| Crystal | System | Functional | Remark | Net Bader charge on the adsorbate [e] | Vacuum level shift on adsorption [eV] |
|---|---|---|---|---|---|
| SiH2(NHtBu)2 adsorbed on bare α-Al2O3(0001) | undissociated, 0.73 molecules/nm² | r2SCAN+rVV10 | partly dissociated, with a bond stretched by over 18%; a bond of the surface opens | 0.01 | -0.50 |
| (benzene)(1,3-cyclohexadiene)ruthenium adsorbed on α-cristobalite SiO2(101) with 2.4 OSiMe3 and 2.4 OH per nm² | undissociated, 0.61 molecules/nm² | r2SCAN+rVV10 | one of several forms of this termination | 0.00 | -0.08 |